Relaxed structures from a DFT study of Al on Ga's site next to F on N's site in GaN (P63mc)

They can include metastable forms, forms that only their symmetry keeps from distorting, and reference structures, such as a clean host or a free molecule. Many lattices were held, and may come from another functional. Learned potentials proposed many of the starting structures, and made any amorphous part.

A supercell with the defect (1 Al, 1 F, 155 Ga and 155 N atoms), relaxed in r2SCAN:
312
Lattice="-12.7358 0 10.3692 0 16.5443 0 -14.3277 8.2721 -5.1846" pbc="T T T"
N -12.734 7.353 -3.23
N -9.551 7.353 -3.23
N -14.327 10.11 -3.23
N -11.145 10.11 -3.231
N -15.917 12.868 -3.226
N -12.735 12.868 -3.231
N -9.551 12.866 -3.233
N -14.327 15.624 -3.232
N -11.143 15.625 -3.233
N -15.918 18.38 -3.236
N -12.733 18.382 -3.233
N -9.546 18.383 -3.233
N -14.323 21.141 -3.234
N -11.139 21.139 -3.237
N -15.915 23.898 -3.234
Ga -11.143 6.433 -2.591
Ga -7.952 6.446 -2.58
Ga -15.917 9.189 -2.586
Ga -12.736 9.191 -2.59
Ga -9.552 9.193 -2.591
Ga -17.51 11.947 -2.59
Ga -14.326 11.947 -2.59
Ga -11.142 11.948 -2.593
Ga -7.957 11.947 -2.594
Ga -15.918 14.705 -2.59
Ga -12.734 14.706 -2.592
Ga -9.549 14.705 -2.599
Ga -14.325 17.461 -2.593
Ga -11.14 17.461 -2.595
Ga -7.957 17.454 -2.58
Ga -15.913 20.217 -2.603
Ga -12.735 20.218 -2.592
Ga -9.558 20.208 -2.581
Ga -14.327 22.978 -2.59
N -15.91 20.217 -0.653
N -17.511 22.989 -0.652
N -6.373 3.681 -0.621
N -3.177 3.673 -0.618
N -14.33 6.436 -0.637
N -11.145 6.436 -0.639
N -7.961 6.435 -0.635
N -4.776 6.442 -0.625
N -19.102 9.192 -0.635
N -15.919 9.189 -0.633
N -12.736 9.193 -0.637
N -9.554 9.192 -0.641
N -6.367 9.192 -0.642
N -3.182 9.193 -0.64
N -17.512 11.949 -0.636
N -14.329 11.948 -0.637
N -11.147 11.949 -0.641
N -7.962 11.949 -0.64
N -4.777 11.95 -0.639
N -19.105 14.709 -0.636
N -15.921 14.707 -0.637
N -12.736 14.707 -0.639
N -9.555 14.707 -0.645
N -6.369 14.709 -0.639
N -3.182 14.705 -0.639
N -17.511 17.463 -0.645
N -14.329 17.464 -0.641
N -11.146 17.466 -0.641
N -7.97 17.463 -0.625
N -4.766 17.463 -0.619
N -19.109 20.228 -0.643
N -12.733 20.223 -0.641
N -9.552 20.223 -0.636
Ga -3.179 1.837 0.013
Ga -0.002 1.841 0
Ga -11.143 4.6 0.003
Ga -7.96 4.597 0.009
Ga -4.774 4.6 0.001
Ga -1.589 4.598 0.006
Ga -15.923 7.353 0.01
Ga -12.738 7.356 0.002
Ga -9.554 7.355 0.001
Ga -6.368 7.356 0.004
Ga -3.182 7.356 0.003
Ga -17.511 10.112 0.003
Ga -14.329 10.11 0.004
Ga -11.144 10.113 0.001
Ga -7.96 10.109 -0.008
Ga -4.775 10.112 -0.003
Ga -1.59 10.11 -0.004
Ga -19.104 12.87 0.002
Ga -15.922 12.869 0.001
Ga -12.738 12.87 0
Ga -9.556 12.872 -0.007
Ga -6.37 12.871 -0.005
Ga -3.184 12.869 -0.003
Ga -0.005 12.869 -0.002
Ga -20.696 15.627 0.009
Ga -17.512 15.626 0.004
Ga -14.329 15.625 0
Ga -11.144 15.628 -0.001
Ga -7.966 15.626 -0.003
Ga -4.772 15.627 -0.001
Ga -1.593 15.627 -0.002
Ga -19.106 18.369 -0.029
Ga -15.92 18.382 -0.001
Ga -12.738 18.384 0
Ga -9.556 18.383 0.006
Ga -6.37 18.381 -0.002
Ga -14.324 21.141 -0.001
Ga -17.488 21.155 -0.046
Ga -19.102 23.899 0.001
N -20.747 21.161 1.807
N -7.962 10.101 1.943
N -9.56 12.87 1.942
N -7.967 15.629 1.947
N -4.77 15.629 1.947
N -15.92 18.381 1.947
N -19.102 18.451 1.944
N -17.538 21.117 1.909
N -22.297 23.905 1.944
N -6.367 1.837 1.955
N -3.18 1.836 1.965
N -11.147 4.595 1.954
N -7.962 4.596 1.96
N -4.774 4.595 1.957
N -19.103 7.335 1.959
N -15.937 7.333 1.966
N -9.552 7.35 1.954
N -12.739 7.351 1.955
N -6.369 7.351 1.956
N -3.183 7.351 1.956
N -20.692 10.108 1.955
N -17.514 10.105 1.957
N -14.334 10.103 1.958
N -11.145 10.108 1.953
N -4.776 10.108 1.951
N -22.282 12.875 1.957
N -19.102 12.873 1.955
N -15.922 12.87 1.954
N -12.738 12.865 1.953
N -6.371 12.87 1.952
N -3.181 12.868 1.952
N -17.517 15.643 1.954
N -14.329 15.624 1.952
N -11.146 15.625 1.952
N -20.686 15.654 1.965
N -22.279 18.386 1.951
N -12.736 18.383 1.952
N -9.555 18.385 1.956
N -14.338 21.136 1.95
Al -19.161 20.282 2.229
Ga -22.29 20.232 2.549
Ga -4.775 0.92 2.595
Ga -9.554 3.675 2.596
Ga -6.366 3.674 2.593
Ga -17.521 6.39 2.622
Ga -14.33 6.428 2.596
Ga -11.145 6.432 2.594
Ga -7.959 6.432 2.597
Ga -4.775 6.432 2.594
Ga -22.289 9.196 2.589
Ga -19.103 9.179 2.595
Ga -15.926 9.176 2.599
Ga -12.738 9.189 2.595
Ga -9.553 9.186 2.592
Ga -6.37 9.187 2.587
Ga -3.181 9.187 2.587
Ga -20.692 11.948 2.594
Ga -17.511 11.946 2.594
Ga -14.33 11.945 2.593
Ga -11.146 11.946 2.591
Ga -7.973 11.94 2.564
Ga -4.774 11.947 2.579
Ga -23.876 11.953 2.593
Ga -22.276 14.717 2.597
Ga -19.101 14.713 2.596
Ga -15.924 14.71 2.594
Ga -12.737 14.704 2.593
Ga -9.554 14.705 2.588
Ga -6.368 14.722 2.567
Ga -3.181 14.711 2.582
Ga -23.871 17.464 2.594
Ga -20.67 17.498 2.619
Ga -17.517 17.484 2.606
Ga -14.327 17.461 2.592
Ga -11.145 17.462 2.593
Ga -7.96 17.466 2.59
Ga -15.934 20.214 2.589
Ga -12.741 20.219 2.594
Ga -20.712 22.968 2.563
F -19.463 20.785 3.88
N -12.727 3.677 4.546
N -9.551 3.681 4.547
N -6.367 3.678 4.547
N -14.33 6.43 4.548
N -11.145 6.436 4.547
N -20.737 6.479 4.535
N -25.471 9.197 4.546
N -22.296 9.215 4.542
N -19.099 9.17 4.549
N -12.736 9.19 4.547
N -9.552 9.189 4.545
N -6.372 9.19 4.54
N -20.693 11.945 4.546
N -17.514 11.943 4.548
N -14.332 11.936 4.546
N -11.15 11.946 4.543
N -7.991 11.936 4.507
N -23.877 11.965 4.546
N -25.465 14.714 4.546
N -22.264 14.732 4.549
N -19.1 14.708 4.548
N -15.913 14.694 4.546
N -12.732 14.7 4.545
N -9.553 14.708 4.541
N -6.372 14.74 4.511
N -17.475 17.433 4.547
N -23.855 17.475 4.547
N -14.307 17.451 4.543
N -11.14 17.464 4.545
N -7.962 17.472 4.543
N -25.479 20.218 4.541
N -22.301 20.232 4.519
N -15.884 20.2 4.536
N -23.888 22.985 4.544
N -17.537 6.309 4.578
N -7.958 6.436 4.551
N -15.931 9.159 4.552
N -20.605 17.548 4.571
Ga -6.418 12.897 5.075
Ga -9.553 1.844 5.184
Ga -6.367 1.84 5.185
Ga -14.323 4.594 5.184
Ga -11.142 4.599 5.186
Ga -7.959 4.597 5.186
Ga -19.092 7.321 5.182
Ga -15.95 7.302 5.186
Ga -22.316 7.394 5.186
Ga -12.741 7.353 5.185
Ga -9.553 7.353 5.187
Ga -23.885 10.128 5.185
Ga -20.689 10.105 5.183
Ga -17.511 10.103 5.185
Ga -14.337 10.097 5.184
Ga -11.144 10.11 5.185
Ga -7.962 10.109 5.18
Ga -25.471 12.876 5.185
Ga -22.279 12.882 5.182
Ga -19.106 12.871 5.185
Ga -15.92 12.862 5.184
Ga -12.741 12.863 5.183
Ga -9.562 12.871 5.175
Ga -23.869 15.633 5.183
Ga -17.505 15.619 5.187
Ga -14.325 15.619 5.184
Ga -11.145 15.628 5.183
Ga -7.967 15.637 5.175
Ga -20.664 15.679 5.183
Ga -25.461 18.38 5.184
Ga -22.247 18.388 5.182
Ga -15.898 18.366 5.181
Ga -12.731 18.384 5.184
Ga -23.908 21.147 5.179
Ga -20.865 21.253 5.236
Ga -25.48 23.905 5.185
Ga -18.945 18.549 5.266
Ga -17.558 20.923 5.265
N -12.733 1.839 7.138
N -9.553 1.844 7.138
N -14.323 4.594 7.14
N -11.141 4.598 7.139
N -19.1 7.349 7.138
N -15.918 7.352 7.14
N -12.734 7.352 7.139
N -9.547 7.355 7.14
N -20.695 10.108 7.137
N -17.511 10.109 7.138
N -14.325 10.108 7.138
N -11.139 10.108 7.139
N -19.103 12.868 7.139
N -15.918 12.862 7.138
N -12.737 12.867 7.137
N -9.563 12.872 7.129
N -20.696 15.625 7.137
N -17.505 15.617 7.142
N -14.326 15.622 7.138
N -11.147 15.628 7.137
N -15.913 18.379 7.141
N -20.688 21.138 7.139
N -17.491 4.599 7.216
N -19.095 18.35 7.227
Ga -11.144 0.921 7.777
Ga -15.903 3.668 7.801
Ga -12.732 3.677 7.778
Ga -17.503 6.436 7.79
Ga -14.326 6.431 7.777
Ga -11.14 6.435 7.777
Ga -19.101 9.189 7.774
Ga -15.917 9.188 7.774
Ga -12.733 9.189 7.777
Ga -17.511 11.947 7.776
Ga -14.326 11.945 7.776
Ga -11.148 11.945 7.772
Ga -19.103 14.708 7.775
Ga -15.917 14.699 7.777
Ga -12.736 14.705 7.776
Ga -9.557 14.709 7.772
Ga -17.495 17.448 7.8
Ga -14.323 17.461 7.777
Ga -19.085 20.201 7.794
N -12.733 3.68 9.732
N -14.327 6.435 9.732
N -12.729 9.193 9.73
N -14.329 11.948 9.73
N -12.737 14.707 9.729
N -14.325 17.463 9.731
Ga -12.734 7.354 10.368

A supercell with the defect (1 Al, 155 Ga and 156 N atoms), relaxed in r2SCAN:
312
Lattice="-12.7358 0 10.3692 0 16.5443 0 -14.3277 8.2721 -5.1846" pbc="T T T"
N -9.552 12.868 -3.288
N -12.736 7.353 -3.231
N -9.552 7.352 -3.231
N -14.328 10.11 -3.231
N -11.143 10.11 -3.231
N -15.919 12.868 -3.231
N -12.735 12.868 -3.232
N -14.328 15.625 -3.231
N -11.144 15.625 -3.232
N -15.92 18.383 -3.231
N -12.735 18.382 -3.231
N -9.552 18.383 -3.231
N -14.328 21.14 -3.231
N -11.144 21.14 -3.231
N -15.92 23.897 -3.231
Ga -11.143 6.433 -2.592
Ga -7.959 6.433 -2.592
Ga -15.919 9.191 -2.592
Ga -12.735 9.191 -2.592
Ga -9.551 9.19 -2.593
Ga -14.326 11.948 -2.592
Ga -11.136 11.952 -2.602
Ga -7.966 11.952 -2.602
Ga -15.919 14.705 -2.592
Ga -12.736 14.706 -2.593
Ga -9.552 14.697 -2.603
Ga -14.327 17.463 -2.592
Ga -11.143 17.461 -2.592
Ga -7.959 17.462 -2.593
Ga -15.919 20.22 -2.592
Ga -12.736 20.22 -2.592
Ga -9.552 20.22 -2.592
Ga -14.327 22.978 -2.592
N -6.368 3.677 -0.639
N -3.183 3.677 -0.639
N -14.328 6.434 -0.639
N -11.144 6.434 -0.639
N -7.96 6.434 -0.639
N -4.776 6.434 -0.639
N -19.104 9.192 -0.638
N -15.92 9.191 -0.639
N -12.735 9.192 -0.639
N -9.551 9.191 -0.639
N -6.367 9.192 -0.639
N -3.184 9.191 -0.639
N -17.512 11.949 -0.638
N -14.328 11.949 -0.639
N -4.776 11.949 -0.639
N -11.141 11.95 -0.645
N -7.962 11.95 -0.645
N -19.104 14.706 -0.638
N -15.92 14.706 -0.639
N -12.736 14.707 -0.639
N -9.552 14.704 -0.646
N -6.368 14.706 -0.639
N -3.184 14.706 -0.639
N -17.512 17.464 -0.639
N -14.328 17.463 -0.639
N -11.144 17.464 -0.639
N -7.96 17.464 -0.639
N -4.776 17.464 -0.639
N -19.104 20.221 -0.639
N -15.92 20.221 -0.639
N -12.736 20.221 -0.639
N -9.552 20.221 -0.639
N -17.512 22.978 -0.639
Ga -3.184 1.839 0
Ga 0.001 1.839 0
Ga -11.143 4.597 0
Ga -7.96 4.596 0
Ga -4.775 4.597 0
Ga -1.59 4.596 0
Ga -15.92 7.353 0
Ga -12.736 7.354 0
Ga -9.552 7.354 0
Ga -6.368 7.354 0
Ga -3.184 7.354 0
Ga 0 7.353 -0.001
Ga -17.511 10.111 0
Ga -14.328 10.11 -0.001
Ga -11.143 10.113 -0.002
Ga -7.96 10.111 -0.002
Ga -4.775 10.112 0
Ga -1.592 10.111 0
Ga -19.105 12.868 0.002
Ga -15.92 12.868 0
Ga -12.735 12.868 -0.002
Ga -9.552 12.869 0
Ga -6.37 12.868 -0.003
Ga -3.184 12.869 0
Ga 0 12.868 0
Ga -17.511 15.626 0
Ga -14.328 15.625 0
Ga -11.142 15.625 -0.002
Ga -7.961 15.625 -0.003
Ga -4.776 15.626 0
Ga -1.593 15.626 0
Ga -19.104 18.383 0
Ga -15.92 18.383 0
Ga -12.736 18.383 0
Ga -9.552 18.383 0
Ga -6.368 18.383 0
Ga -17.511 21.141 0
Ga -14.328 21.14 0
Ga -19.104 23.898 0
N -22.288 12.867 1.95
N -6.368 1.838 1.953
N -3.184 1.838 1.953
N -11.144 4.596 1.953
N -7.96 4.596 1.953
N -4.776 4.596 1.953
N -19.103 7.353 1.953
N -15.92 7.353 1.953
N -12.736 7.353 1.954
N -9.552 7.353 1.953
N -6.368 7.353 1.953
N -3.184 7.353 1.954
N -20.696 10.113 1.956
N -17.512 10.11 1.953
N -14.328 10.11 1.953
N -11.144 10.111 1.953
N -7.96 10.111 1.952
N -4.776 10.11 1.954
N -19.106 12.866 1.957
N -15.92 12.868 1.954
N -12.735 12.868 1.952
N -9.552 12.868 1.953
N -6.368 12.868 1.952
N -3.184 12.868 1.953
N -20.698 15.624 1.956
N -17.512 15.625 1.953
N -14.328 15.625 1.953
N -11.144 15.625 1.953
N -7.96 15.625 1.952
N -4.776 15.625 1.953
N -22.288 18.383 1.953
N -19.104 18.382 1.953
N -15.92 18.383 1.953
N -12.736 18.383 1.954
N -9.552 18.382 1.953
N -20.696 21.14 1.953
N -17.512 21.14 1.953
N -14.328 21.14 1.953
N -22.288 23.897 1.953
Ga -4.776 0.919 2.593
Ga -9.552 3.675 2.592
Ga -6.368 3.676 2.593
Ga -3.183 3.675 2.593
Ga -17.511 6.433 2.593
Ga -14.327 6.433 2.593
Ga -11.143 6.433 2.593
Ga -7.959 6.433 2.593
Ga -4.776 6.433 2.593
Ga -22.287 9.19 2.593
Ga -19.104 9.191 2.593
Ga -15.92 9.19 2.592
Ga -12.736 9.191 2.593
Ga -9.552 9.19 2.592
Ga -6.368 9.191 2.593
Ga -3.183 9.19 2.593
Ga -23.875 11.95 2.602
Ga -17.512 11.947 2.593
Ga -14.327 11.948 2.592
Ga -11.143 11.948 2.592
Ga -7.959 11.948 2.592
Ga -4.776 11.948 2.592
Ga -20.699 11.95 2.602
Ga -22.288 14.7 2.602
Ga -19.104 14.705 2.593
Ga -15.92 14.705 2.593
Ga -12.736 14.705 2.592
Ga -9.552 14.705 2.592
Ga -6.368 14.705 2.592
Ga -3.183 14.705 2.593
Ga -20.696 17.462 2.592
Ga -17.511 17.462 2.592
Ga -14.327 17.463 2.593
Ga -11.143 17.463 2.593
Ga -7.959 17.463 2.593
Ga -22.287 20.22 2.592
Ga -19.104 20.22 2.593
Ga -15.92 20.22 2.592
Ga -12.736 20.22 2.593
Ga -20.695 22.977 2.592
N -12.736 3.677 4.546
N -9.552 3.676 4.545
N -6.368 3.677 4.545
N -20.695 6.434 4.545
N -17.512 6.435 4.546
N -14.328 6.434 4.546
N -11.144 6.434 4.547
N -7.96 6.434 4.545
N -25.467 9.196 4.546
N -22.287 9.191 4.545
N -19.107 9.196 4.546
N -15.92 9.192 4.546
N -12.736 9.192 4.546
N -9.552 9.191 4.546
N -6.368 9.191 4.546
N -17.518 11.95 4.546
N -14.329 11.949 4.546
N -11.144 11.949 4.546
N -7.96 11.949 4.545
N -25.471 14.706 4.545
N -19.104 14.706 4.545
N -15.92 14.706 4.546
N -12.736 14.706 4.546
N -9.552 14.706 4.546
N -6.368 14.706 4.546
N -23.877 17.458 4.546
N -20.698 17.458 4.546
N -17.512 17.464 4.545
N -14.328 17.463 4.546
N -11.144 17.464 4.546
N -7.96 17.464 4.547
N -25.471 20.22 4.546
N -22.288 20.22 4.546
N -19.104 20.22 4.546
N -15.92 20.221 4.546
N -23.88 22.978 4.546
N -23.836 11.973 4.563
N -20.738 11.973 4.563
N -22.288 14.657 4.563
Ga -9.552 1.84 5.186
Ga -6.368 1.84 5.186
Ga -17.511 4.597 5.185
Ga -14.328 4.596 5.184
Ga -11.143 4.596 5.186
Ga -7.961 4.596 5.184
Ga -22.288 7.354 5.185
Ga -19.105 7.356 5.185
Ga -15.92 7.354 5.185
Ga -12.737 7.353 5.184
Ga -9.551 7.353 5.186
Ga -6.369 7.352 5.186
Ga -23.874 10.121 5.184
Ga -20.7 10.12 5.183
Ga -17.512 10.112 5.185
Ga -14.328 10.111 5.184
Ga -11.144 10.111 5.185
Ga -7.961 10.111 5.184
Ga -25.46 12.868 5.183
Al -22.287 12.868 5.18
Ga -19.115 12.867 5.183
Ga -15.922 12.868 5.184
Ga -12.737 12.868 5.184
Ga -9.552 12.869 5.185
Ga -6.368 12.868 5.184
Ga -23.873 15.617 5.184
Ga -20.702 15.617 5.183
Ga -17.512 15.626 5.185
Ga -14.328 15.625 5.184
Ga -11.144 15.626 5.185
Ga -7.961 15.625 5.184
Ga -25.47 18.381 5.185
Ga -22.288 18.382 5.185
Ga -19.105 18.381 5.184
Ga -15.92 18.383 5.185
Ga -12.737 18.383 5.185
Ga -23.879 21.141 5.185
Ga -20.696 21.14 5.184
Ga -25.471 23.9 5.185
N -12.736 1.838 7.138
N -9.552 1.841 7.141
N -17.512 4.596 7.138
N -14.327 4.596 7.138
N -11.141 4.594 7.141
N -19.104 7.353 7.138
N -15.92 7.353 7.138
N -12.736 7.353 7.138
N -9.55 7.351 7.141
N -20.696 10.11 7.138
N -17.511 10.11 7.138
N -14.328 10.11 7.138
N -11.143 10.11 7.138
N -19.104 12.868 7.137
N -15.92 12.868 7.138
N -12.736 12.868 7.138
N -9.552 12.868 7.138
N -20.696 15.625 7.137
N -17.511 15.625 7.138
N -14.328 15.625 7.138
N -11.144 15.625 7.138
N -19.104 18.383 7.138
N -15.92 18.383 7.138
N -20.696 21.14 7.138
Ga -11.143 0.919 7.777
Ga -15.92 3.675 7.777
Ga -12.735 3.676 7.778
Ga -17.511 6.433 7.777
Ga -14.327 6.433 7.777
Ga -11.144 6.433 7.778
Ga -19.104 9.192 7.777
Ga -15.92 9.19 7.777
Ga -12.735 9.19 7.777
Ga -9.551 9.189 7.777
Ga -17.512 11.948 7.776
Ga -14.327 11.948 7.777
Ga -11.144 11.948 7.777
Ga -19.104 14.705 7.776
Ga -15.92 14.705 7.777
Ga -12.735 14.705 7.777
Ga -9.551 14.705 7.777
Ga -17.511 17.462 7.777
Ga -14.327 17.463 7.777
Ga -19.104 20.22 7.777
N -12.729 3.678 9.731
N -14.328 6.434 9.73
N -12.736 9.191 9.73
N -14.328 11.949 9.73
N -12.735 14.707 9.73
N -14.327 17.464 9.73

A supercell with the defect (1 F, 156 Ga and 155 N atoms, charge +2), relaxed in r2SCAN:
312
Lattice="-12.7358 0 10.3692 0 16.5443 0 -14.3277 8.2721 -5.1846" pbc="T T T"
N -12.734 7.354 -3.232
N -9.55 7.352 -3.232
N -14.327 10.111 -3.232
N -11.143 10.109 -3.232
N -15.92 12.867 -3.232
N -12.735 12.867 -3.231
N -9.551 12.867 -3.232
N -14.328 15.624 -3.231
N -11.143 15.625 -3.232
N -15.919 18.375 -3.232
N -12.735 18.383 -3.231
N -9.551 18.383 -3.233
N -14.321 21.143 -3.233
N -11.142 21.14 -3.232
N -15.914 23.903 -3.233
Ga -11.142 6.434 -2.593
Ga -7.962 6.435 -2.585
Ga -15.917 9.2 -2.597
Ga -12.734 9.193 -2.594
Ga -9.552 9.191 -2.592
Ga -14.326 11.95 -2.593
Ga -11.143 11.947 -2.592
Ga -7.96 11.948 -2.593
Ga -15.919 14.703 -2.594
Ga -12.734 14.703 -2.593
Ga -9.552 14.704 -2.592
Ga -14.322 17.456 -2.596
Ga -11.142 17.46 -2.593
Ga -7.963 17.46 -2.588
Ga -15.896 20.206 -2.633
Ga -12.728 20.218 -2.596
Ga -9.555 20.217 -2.588
Ga -14.321 22.982 -2.6
N -6.367 3.678 -0.64
N -3.187 3.678 -0.64
N -14.329 6.436 -0.64
N -11.145 6.436 -0.64
N -7.961 6.434 -0.638
N -4.777 6.434 -0.64
N -19.105 9.195 -0.639
N -15.922 9.194 -0.64
N -12.737 9.193 -0.64
N -9.553 9.191 -0.64
N -6.369 9.191 -0.639
N -3.185 9.191 -0.638
N -11.145 11.95 -0.639
N -7.962 11.948 -0.639
N -4.776 11.95 -0.632
N -17.513 11.951 -0.639
N -14.33 11.951 -0.64
N -19.104 14.708 -0.64
N -15.922 14.708 -0.64
N -12.736 14.708 -0.639
N -9.552 14.707 -0.639
N -6.369 14.708 -0.639
N -3.185 14.707 -0.633
N -17.514 17.465 -0.64
N -14.33 17.465 -0.639
N -11.145 17.465 -0.639
N -7.961 17.465 -0.639
N -4.777 17.466 -0.638
N -19.121 20.214 -0.637
N -15.91 20.216 -0.636
N -12.737 20.222 -0.639
N -9.552 20.221 -0.639
N -17.515 22.996 -0.636
Ga -17.516 21.143 -0.31
Ga -3.184 1.841 0
Ga 0 1.84 -0.001
Ga -11.138 4.601 -0.005
Ga -7.961 4.596 0.001
Ga -4.777 4.598 0.004
Ga -1.593 4.596 0.001
Ga -15.906 7.367 -0.018
Ga -12.729 7.361 -0.004
Ga -9.552 7.356 -0.001
Ga -6.37 7.353 0
Ga -3.184 7.353 0
Ga 0 7.352 0
Ga -17.513 10.119 -0.004
Ga -14.324 10.117 -0.007
Ga -11.142 10.114 -0.001
Ga -7.963 10.111 -0.002
Ga -4.778 10.107 -0.007
Ga -1.592 10.107 -0.007
Ga -19.106 12.869 -0.001
Ga -15.921 12.869 -0.002
Ga -12.736 12.869 -0.002
Ga -9.555 12.869 -0.002
Ga -6.375 12.871 -0.009
Ga -3.185 12.87 -0.003
Ga -17.512 15.618 -0.003
Ga -14.327 15.62 -0.007
Ga -11.143 15.626 -0.001
Ga -7.963 15.626 -0.002
Ga -4.78 15.63 -0.007
Ga -1.59 15.63 -0.008
Ga -19.11 18.363 -0.018
Ga -15.921 18.365 -0.016
Ga -12.733 18.381 -0.005
Ga -9.553 18.383 0
Ga -6.371 18.384 -0.001
Ga -14.312 21.151 -0.018
Ga -19.123 23.913 -0.016
N -11.14 4.601 1.948
N -19.116 7.351 1.943
N -15.912 7.35 1.943
N -20.704 10.113 1.948
N -14.322 10.113 1.948
N -20.695 15.618 1.948
N -14.332 15.618 1.948
N -19.098 18.378 1.942
N -15.931 18.377 1.943
N -20.701 21.152 1.943
N -14.329 21.152 1.942
N -6.37 1.84 1.952
N -3.185 1.839 1.953
N -7.96 4.596 1.952
N -4.776 4.595 1.954
N -12.739 7.352 1.951
N -9.552 7.353 1.952
N -6.368 7.351 1.953
N -3.185 7.351 1.953
N -17.513 10.106 1.952
N -11.144 10.109 1.953
N -7.961 10.11 1.953
N -4.778 10.103 1.952
N -22.289 12.867 1.952
N -19.103 12.867 1.952
N -15.921 12.866 1.952
N -12.736 12.867 1.952
N -9.554 12.868 1.953
N -6.376 12.871 1.951
N -3.185 12.869 1.98
N -17.514 15.629 1.952
N -11.146 15.626 1.953
N -7.962 15.626 1.953
N -4.782 15.631 1.952
N -22.286 18.385 1.951
N -12.742 18.386 1.952
N -9.554 18.383 1.952
F -17.516 21.142 1.968
N -22.288 23.897 1.952
Ga -4.779 0.929 2.588
Ga -9.546 3.674 2.592
Ga -6.368 3.678 2.592
Ga -3.183 3.677 2.591
Ga -14.312 6.444 2.606
Ga -11.139 6.437 2.593
Ga -7.959 6.432 2.591
Ga -4.776 6.431 2.591
Ga -22.295 9.194 2.595
Ga -19.121 9.227 2.594
Ga -15.905 9.227 2.594
Ga -12.731 9.194 2.593
Ga -9.553 9.189 2.591
Ga -6.375 9.184 2.588
Ga -3.185 9.182 2.585
Ga -11.144 11.947 2.591
Ga -7.969 11.945 2.586
Ga -4.801 11.935 2.55
Ga -20.698 11.954 2.594
Ga -17.511 11.953 2.593
Ga -14.324 11.953 2.593
Ga -22.293 14.7 2.593
Ga -19.105 14.7 2.595
Ga -15.922 14.7 2.593
Ga -12.733 14.701 2.593
Ga -9.554 14.705 2.59
Ga -6.374 14.71 2.585
Ga -3.184 14.735 2.552
Ga -20.72 17.432 2.593
Ga -17.515 17.447 2.606
Ga -14.308 17.433 2.592
Ga -11.14 17.46 2.592
Ga -7.961 17.464 2.59
Ga -22.327 20.215 2.594
Ga -12.699 20.218 2.593
Ga -20.714 22.989 2.607
Ga -17.514 6.677 2.67
Ga -19.316 20.101 2.669
Ga -15.715 20.102 2.667
N -12.741 3.68 4.541
N -9.555 3.677 4.544
N -6.369 3.679 4.545
N -20.696 6.435 4.548
N -17.515 6.435 4.545
N -14.331 6.436 4.547
N -11.147 6.435 4.544
N -7.962 6.434 4.544
N -25.472 9.193 4.545
N -22.288 9.191 4.545
N -19.103 9.19 4.541
N -15.923 9.189 4.542
N -12.738 9.192 4.544
N -9.554 9.191 4.545
N -6.372 9.192 4.545
N -23.88 11.95 4.545
N -20.695 11.949 4.545
N -17.513 11.95 4.544
N -14.33 11.948 4.545
N -11.146 11.949 4.545
N -7.963 11.949 4.544
N -25.472 14.707 4.545
N -22.288 14.708 4.544
N -19.104 14.709 4.545
N -15.921 14.708 4.544
N -12.737 14.708 4.545
N -9.553 14.707 4.545
N -6.371 14.708 4.545
N -23.879 17.465 4.544
N -20.695 17.468 4.541
N -17.514 17.467 4.548
N -14.334 17.468 4.541
N -11.147 17.466 4.544
N -7.962 17.464 4.544
N -25.47 20.221 4.545
N -22.286 20.223 4.542
N -19.105 20.223 4.545
N -15.923 20.225 4.544
N -23.88 22.979 4.545
Ga -9.554 1.841 5.185
Ga -6.375 1.845 5.178
Ga -17.514 4.599 5.188
Ga -14.31 4.61 5.206
Ga -11.14 4.6 5.187
Ga -7.963 4.596 5.184
Ga -6.371 7.347 5.178
Ga -22.298 7.359 5.189
Ga -19.125 7.368 5.207
Ga -15.903 7.365 5.205
Ga -12.729 7.36 5.189
Ga -9.552 7.354 5.184
Ga -23.881 10.115 5.186
Ga -20.701 10.115 5.187
Ga -17.512 10.118 5.188
Ga -14.326 10.114 5.187
Ga -11.145 10.113 5.184
Ga -7.968 10.109 5.18
Ga -25.472 12.869 5.186
Ga -22.29 12.869 5.185
Ga -19.106 12.869 5.187
Ga -15.921 12.869 5.185
Ga -12.738 12.869 5.184
Ga -9.559 12.872 5.179
Ga -6.39 12.878 5.167
Ga -23.88 15.626 5.186
Ga -20.699 15.621 5.187
Ga -17.512 15.618 5.189
Ga -14.328 15.622 5.186
Ga -11.145 15.628 5.185
Ga -7.97 15.631 5.182
Ga -25.473 18.382 5.185
Ga -22.294 18.382 5.188
Ga -19.107 18.362 5.205
Ga -15.923 18.364 5.204
Ga -12.735 18.382 5.186
Ga -23.884 21.144 5.186
Ga -20.717 21.154 5.206
Ga -25.473 23.902 5.184
N -12.738 1.84 7.135
N -9.554 1.838 7.136
N -17.513 4.596 7.124
N -14.331 4.596 7.142
N -11.145 4.595 7.137
N -19.103 7.352 7.142
N -15.921 7.351 7.141
N -12.737 7.353 7.138
N -9.552 7.353 7.136
N -20.695 10.109 7.137
N -17.512 10.109 7.138
N -14.329 10.109 7.139
N -11.143 10.111 7.137
N -19.102 12.868 7.139
N -15.919 12.867 7.139
N -12.737 12.868 7.138
N -9.558 12.873 7.134
N -20.695 15.627 7.137
N -17.511 15.626 7.139
N -14.329 15.626 7.138
N -11.145 15.626 7.137
N -19.103 18.384 7.141
N -15.921 18.385 7.141
N -20.695 21.14 7.142
Ga -11.145 0.919 7.778
Ga -15.921 3.676 7.783
Ga -12.733 3.674 7.782
Ga -9.552 3.675 7.778
Ga -17.512 6.433 7.784
Ga -14.324 6.435 7.785
Ga -11.144 6.432 7.779
Ga -19.105 9.194 7.781
Ga -15.92 9.193 7.78
Ga -12.735 9.19 7.778
Ga -9.558 9.186 7.778
Ga -17.511 11.949 7.778
Ga -14.327 11.948 7.777
Ga -11.151 11.946 7.777
Ga -19.105 14.705 7.777
Ga -15.919 14.704 7.778
Ga -12.736 14.706 7.777
Ga -9.558 14.709 7.779
Ga -17.511 17.46 7.783
Ga -14.324 17.462 7.78
Ga -19.105 20.22 7.784
N -12.737 3.678 9.73
N -14.329 6.435 9.732
N -12.736 9.192 9.731
N -14.329 11.949 9.737
N -12.736 14.707 9.731
N -14.329 17.466 9.73
Ga -12.733 12.87 10.361
